r2SCAN predicts that VCrMn (P4mm) has an unscreened plasma energy of the conduction electrons of 3.29 eV, a minimum unscreened plasma energy over polarizations of 2.72 eV, a lowest plasmon energy ħω_pl of 15.82 eV, a solar absorptance αs (opaque) of 46 %, a visible light transmission (VLT) through a 10 nm film of 22 % and a width of the hyperbolic frequency range of 0.00 eV.
r2SCAN gives MgHf3Ir4 (R-3m) an unscreened plasma energy of the conduction electrons of 4.98 eV, a minimum unscreened plasma energy over polarizations of 4.78 eV, a lowest plasmon energy ħω_pl of 16.47 eV, a solar absorptance αs (opaque) of 47 %, a visible light transmission (VLT) through a 10 nm film of 37 % and a width of the hyperbolic frequency range of 0.00 eV.
r2SCAN gives ZrNiGa (P-62m) an unscreened plasma energy of the conduction electrons of 2.86 eV, a minimum unscreened plasma energy over polarizations of 0.90 eV, a lowest plasmon energy ħω_pl of 16.35 eV, a solar absorptance αs (opaque) of 45 %, a visible light transmission (VLT) through a 10 nm film of 16 % and a width of the hyperbolic frequency range of 0.36 eV.
r2SCAN predicts that Ti5Sn2P2 (Cmce) has an unscreened plasma energy of the conduction electrons of 1.94 eV, a lowest plasmon energy ħω_pl of 18.01 eV, a solar absorptance αs (opaque) of 45 %, a visible light transmission (VLT) through a 10 nm film of 27 %, a width of the hyperbolic frequency range of 0.00 eV and a mean interband ε″ (800–2500 nm) of 43.
r2SCAN gives Y3Rh2In4 (P-6) an unscreened plasma energy of the conduction electrons of 3.30 eV, a minimum unscreened plasma energy over polarizations of 2.50 eV, a lowest plasmon energy ħω_pl of 13.00 eV, a solar absorptance αs (opaque) of 46 %, a visible light transmission (VLT) through a 10 nm film of 23 % and a width of the hyperbolic frequency range of 0.00 eV.
r2SCAN predicts that CaAgZn (C2/m) has an unscreened plasma energy of the conduction electrons of 5.13 eV, a minimum unscreened plasma energy over polarizations of 4.36 eV, a lowest plasmon energy ħω_pl of 9.29 eV, a negative of the ratio of the real to the imaginary part of the permittivity at 633 nm of 0.82, a solar absorptance αs (opaque) of 27 % and a visible light transmission (VLT) through a 10 nm film of 30 %.
r2SCAN gives BaMg2Sn2 (P4/nmm) an unscreened plasma energy of the conduction electrons of 4.18 eV, a minimum unscreened plasma energy over polarizations of 0.51 eV, a lowest plasmon energy ħω_pl of 11.14 eV, a solar absorptance αs (opaque) of 49 %, a visible light transmission (VLT) through a 10 nm film of 22 % and a width of the hyperbolic frequency range of 0.83 eV.
r2SCAN gives CaYIrPd (F-43m) an unscreened plasma energy of the conduction electrons of 2.26 eV, a lowest plasmon energy ħω_pl of 10.65 eV, a negative of the ratio of the real to the imaginary part of the permittivity at 633 nm of 0.72, a solar absorptance αs (opaque) of 35 %, a visible light transmission (VLT) through a 10 nm film of 35 % and a mean interband ε″ (800–2500 nm) of 55.